Simulation summary

compound; method; remark; result
Ti in place of one Mo atom in the top plane of the stepped Mo(321) surface; RPBE on rescaled rev-vdW-DF2 geometries; the same calculation in rev-vdW-DF2 missed its lab check on pure metals; "energy to replace one molybdenum atom with titanium using the elemental solids as reservoirs -0.80 eV; solute segregation energy (zero at the corresponding site 4.0 Å deep, negative where this site is more stable) -0.01 eV"
substitutional Ag at a lattice site 4.6 Å below the stepped Ir(211) surface; RPBE on rescaled rev-vdW-DF2 geometries; the same calculation in rev-vdW-DF2 missed its lab check on pure metals; energy to replace one iridium atom with silver using the elemental solids as reservoirs 1.64 eV